Calculated properties

With r2SCAN meta-GGA, we obtain for Ba2Zn3As2O2(105) surface (I4/mmm, No. 139) (remark: may be polar) an E_surf of 0.8 J/m2.